DFT results

formula	symmetry	case	functional	remark	result
two-atom system of uncharged Ti and Co in free space	-	lowest potential curve found, separated-atom asymptote set to zero	scalar-relativistic r²SCAN	not checked against measurements; r2SCAN's free Ti atom has a configuration that isn't the lowest in CCSD(T); r2SCAN's free Co atom has a configuration that isn't the lowest in CCSD(T)	interatomic potential energy U(r) at r = 1.4 Å 1.442 eV; interatomic potential energy U(r) at r = 1.5 Å -0.891 eV; interatomic potential energy U(r) at r = 1.6 Å -1.967 eV
V,N-codoped polar orthorhombic HfO₂ (Pca2₁) with V on 3.12% of cation sites and N on 1.56% of anion sites	-	zero stress, one Hf₃₁VO₆₃N special quasirandom structure (SQS)	DFT-PBEsol	-	average clamped static dielectric constant 24.0; static dielectric constant along the long a axis at fixed strain 21.1; static dielectric constant along b at fixed strain 26.1; polar-axis (c) static dielectric constant, strain-clamped 24.7
cluster of 4 Ni atoms on Co(0001)	-	minimum-energy configuration found, non-reacted with the surface	r²SCAN+rVV10	this method missed its lab check	binding energy per atom relative to isolated adatoms (positive = bound) 0.45 eV; E_(N−1) + E_1 − E_N (adsorbed clusters and isolated adatom) 0.56 eV; excess energy per atom relative to the bulk metal 0.61 eV; E_bind per atom, free-atom reference (positive = stable) 4.24 eV; fragmentation energy, N → 2 + 2 atoms, both fragments adsorbed 1.07 eV
gas-phase dissociation InCl2(NEtMe) → InCl2 + NEtMe	-	-	PBE0-D3(BJ)//ωB97X-D3(BJ)	not checked against measurements	D_0 2.20 eV
reaction Ru(cymene)(chd)* + O* → Ru(cyclo[C(CH(CH2)(CH3))CHCHC(CH3)CHCH])(chd)* + OH* on Ru(10-15) precovered with 5.9 O per nm²	-	1.69 nm² cell, chd: 1,3-cyclohexadiene, cymene: p-cymene	harmonic transition-state theory on r²SCAN+rVV10//rev-vdW-DF2	the same calculation in rev-vdW-DF2 missed its lab check on clean surfaces' barriers; the layer rearranges into a higher form than its reference, and a lower one may exist; an adsorbed state may be short-lived; it may split as it lands; the search may have missed a lower arrangement of the layer; may be too fast, as any rise to the separated fragments isn't counted	log10 k_fwd (s⁻¹ per site, unit coverages) at 200 °C 1.7; log10 k_fwd (s⁻¹ per site, unit coverages) at 300 °C 3.5; log10 k_fwd (s⁻¹ per site, unit coverages) at 400 °C 4.8
InGaZnO₄	P2/m	defect pair of a zinc vacancy defect and a tungsten dopant on an indium site, Ga and Zn ordered in rows, charge +2, spin 1/2, on the In site with 6 O at a mean 2.19 Å, about C1 symmetry, nucleus: O with 2 Ga at 1.86 to 2.18 Å and 2 Zn at 2.01 to 2.02 Å, 2.55 Å from the atom with the most spin	DFT-HSE06	not fully relaxed	smallest-magnitude principal value of the ¹⁷O hyperfine tensor -0.29 MHz; oxygen-17 hyperfine interaction tensor eigenvalue with the middle absolute value -0.49 MHz; largest-magnitude principal value of the ¹⁷O hyperfine tensor -44.5 MHz; core-polarization contribution to the ¹⁷O isotropic hyperfine coupling constant 12.3 MHz
wurtzite GaN	P63mc	vacancy of Ga next to interstitial H, charge -1, spin 1/2, about C1 symmetry, nucleus: Ga with 4 N at 1.93 to 1.95 Å, 1.93 Å from the atom with the most spin	r²SCAN on HSE06 geometries	the isotropic part lacks core polarization; in a test radical the isotropic part was over 25% off the all-electron value	isotropic hf interaction constant a of ⁶⁹Ga -103 MHz; anisotropic part (A∥ − a_iso)/2 of the ⁶⁹Ga hyperfine interaction 0.85 MHz
a-In–Ga–Zn–O with cation ratio In:Ga:Zn = 3:1:2	-	In atom (bonded to 5 O; 3.96 Å from the defect) at interstitial H (charge -1; as a hydroxyl; nearest metals In at 2.7 Å, In at 2.8 Å, In at 2.8 Å, Ga at 2.9 Å and Zn at 3.3 Å)	DFT-r2SCAN	such values missed their lab check, which had only other elements; a learned potential made the glass; it may ionize in a larger cell; metals trap two of the electrons, and in HSE06 such forms are almost never as stable as charge +1	¹¹⁵In C_Q 265 MHz; η (EFG) 0.32
C	Fd-3m	F on C's site, charge -1, spin 1, about C3v symmetry	PBEsol on HSE06 geometries	such values missed their lab check; not corrected for spin contamination	spin-spin contribution to the zero-field splitting D 2708 MHz; magnitude of the transverse zero-field splitting from dipolar spin-spin coupling alone 0.00 MHz
gaseous Ir(Me-amd)(C2H4)⁺	-	cation of: (N,N'-dimethylacetamidinato)(ethylene)iridium	ωB97M-V//ωB97X-D3(BJ)	-	spin degeneracy of the electronic ground state 2
gas-phase ligand exchange Ti(CH3)2Cp2 + AlH3 → TiH(CH3)Cp2 + AlH2(CH3)	-	-	PBE0-D3(BJ)//ωB97X-D3(BJ)	not checked against measurements	enthalpy change of the reaction at 298 K -36.6 kJ mol⁻¹
TiN(111) slab capped by a complete O plane in place of the next N plane, with one O–H bond per three capping O atoms	-	Cl atom (bonded to Mo, and to Ti of the surface; accepting an H bond from O; one of 2 alike) of intact adsorbed MoCl5, adsorbed at a surface density of 1.08 × 10¹⁴ per cm²	PBEsol ΔSCF on r²SCAN+rVV10 geometries	not checked against measurements; an idealized termination; may be in another magnetic state; a bond of the surface opens	Cl 2p3/2 binding energy shift relative to Cl bonded to H in gas-phase HCl (work function of the adsorbate-free surface added) -5.85 eV
cubic Y₂O₃	-	arsenic interstitial defect	r²SCAN with HSE06 band edges	a lower state may be missing; an unsure finite-size correction; the host's gap may be too narrow	(5+/3+) CTL above the VBM 0.77 eV; (5+/3+) CTL below the CBM 4.88 eV; (3+/1+) CTL above the VBM 2.79 eV; (3+/1+) CTL below the CBM 2.86 eV
MoOBr4 adsorbed on Si-terminated hexagonal MoSi2(10-11)	-	-	r²SCAN+rVV10//rev-vdW-DF2	the same calculation in rev-vdW-DF2 missed its lab check; the surface itself rearranges	adsorption energy, with more negative values meaning stronger binding -4.05 eV; formation energy taking Mo(s), HBr(g), H₂O(g) and H₂(g) as the reference states -5.01 eV
fluorinated alpha-Al₂O₃(0001), 15.3 F/nm²	-	ligand transfer F* + HI → I* + HF, which hands I to a top Al atom (originally bonded to 3 O and 3 F), simulation cell with a 1.37 nm² cross-section parallel to the surface	transition-state theory on RPBE//r²SCAN+rVV10	r2SCAN+rVV10 missed its lab check on barriers; a lower path may exist	log10 of the rate of passing over the activation barrier in s⁻¹ per available site, gas reactant at 1 Torr, 150 °C -44.9; log10 of the rate of passing over the activation barrier in s⁻¹ per available site, gas reactant at 1 Torr, 250 °C -35.7; log10 of the rate of passing over the activation barrier in s⁻¹ per available site, gas reactant at 1 Torr, 350 °C -29.4
bulk Ge (Fd-3m) containing Al_Ge defects at a site fraction of 0.781% (3.4×10²⁰ cm⁻³)	-	regularly spaced neutral dopants, constrained to the pristine r2SCAN cell, no SO coupling, CBM assigned to the L point	LAK on r²SCAN geometries	not checked against measurements	impurity scattering potential for holes (rms matrix element times cell volume) at q = 0.48 Å⁻¹ and 0.28 eV from the valence band edge 42 eV Å³
gas-phase ion-pair formation e⁻ + TiCl2(NMe2)2 → TiCl(NMe2)2⁺ + Cl⁻ + e⁻	-	-	B2GP-PLYP-D3(BJ)//ωB97X-D3(BJ)	not checked against measurements	thermodynamic energy threshold E_thr at 0 K 7.46 eV
otherwise H-covered Ge(001)-2×1	-	reaction Si2H6(g) → Si2H5* + H* (dissociative adsorption; Si2H5 goes to the Ge atom and H to the Sn atom) at the two atoms of one dimer (bare Ge and bare Sn), 2.56 nm² cell	r²SCAN+rVV10	-	transition-state interatomic distance of the Si–Ge bond made in the reaction 2.73 Å; transition-state interatomic distance of the H–Sn bond made in the reaction 2.23 Å; TS bond length of the Si–H bond that is cleaved 1.62 Å; lower bound on the size of the imaginary frequency along the reaction coordinate at the TS 206 cm⁻¹
the gas-phase addition MoO2Cl2 + BH3 → MoH(O)(BH2O)Cl2	-	-	PBE0-D3(BJ)//ωB97X-D3(BJ)	not checked against measurements	enthalpy of the singlet transition state for step 2 of 2 relative to the separated reactants at 298 K -62.4 kJ mol⁻¹
gaseous GaMe(NH2)	-	name: amido(methyl)gallium	ωB97X-D3(BJ)	-	Ga–C interatomic distance 1.993 Å; Ga–N interatomic distance 1.834 Å; carbon–gallium–nitrogen angle 117 deg
Al_4 on single-layer WSe₂	-	not reacted with the substrate	r²SCAN+rVV10	this method missed its lab check	energy of the heaped or upright form less the flat-lying form 0.63 eV
β-Si₃N₄(0001) with a NH₂ coverage of 6.0 nm⁻² and a NH coverage of 6.0 nm⁻²	-	etch step (*N)2(*NH)SiF + CH2F2(g) → (*N)2SiF2 + *NH(CH2F) (CH2F2 breaking the Si-N back bond (to *NH)), simulation cell with a 1.50 nm² cross-section parallel to the surface	rev-vdW-DF2//r²SCAN+rVV10	not checked against measurements; other bonds change too	reaction energy relative to the separated reactants 1.79 eV; ΔE_rxn (separated reactants → product, most favourable site found) 1.92 eV
polar o-phase (Pca21) HfO₂ (101) film with 8 layers of metal ions and vacuum on both sides	-	P ∥ c, 1 × (O → 2 F) per face, 36 Å² cell	r²SCAN+rVV10	not checked against measurements; it may have no barrier to the lower form; only metastable	layer-averaged bond length for cation layer 1 (layer 1 at the positive polar face) 2.066 Å; layer-averaged bond length for cation layer 2 (layer 1 at the positive polar face) 2.108 Å; layer-averaged bond length for cation layer 3 (layer 1 at the positive polar face) 2.124 Å; layer-averaged bond length for cation layer 4 (layer 1 at the positive polar face) 2.118 Å; layer-averaged bond length for cation layer 5 (layer 1 at the positive polar face) 2.116 Å; layer-averaged bond length for cation layer 6 (layer 1 at the positive polar face) 2.122 Å
a-In–Ga–Zn–O with cation ratio In:Ga:Zn = 4:1:1	-	In atom (bonded to 6 O; 3.92 Å from the defect) at an O vacancy (charge 0; the missing O was bonded to 2 In and 1 Ga; nearest metals In at 1.6 Å, In at 1.8 Å, Ga at 2.8 Å, In at 3.2 Å and In at 3.9 Å)	DFT-r2SCAN	such values missed their lab check, which had only other elements; a learned potential made the glass; includes a lasting rearrangement of the glass	¹¹⁵In C_Q 241 MHz; η (EFG) 0.73